DFT results

When Mg2Cd2S2TeSe (P4/mmm) is calculated with PBEsol, the energy of mixing from MgCdSSe and MgCdSTe in the P4/mmm structure is 17.10 meV/atom.